DFT results

| formula | system | method | remark | result |
|---|---|---|---|---|
| Cl in place of one Si atom 4.1 Å below the Si-terminated NbSi2(10-12) surface | - | rev-vdW-DF2 | - | Cl height above the topmost atoms of the clean surface -4.16 Å; shift of Cl from its lattice site 0.06 Å; shortest d(Cl–Nb) 2.49 Å; shortest d(Cl–Si) 2.75 Å; Cl Bader charge -0.75 e; maximum host-atom displacement 0.25 Å |
| subsurface Cl interstitial in IrAl(110) (Al/Ir termination) | 2.0 Cl/nm², most stable site at a depth of 2.15–4.3 Å | rev-vdW-DF2 | a whole plane shifted sideways, so it may depend on the slab's size | Cl height above the topmost atoms of the clean surface -2.70 Å; shortest d(Cl–Ir) 2.19 Å; shortest d(Cl–Al) 2.19 Å; Cl Bader charge -0.89 e |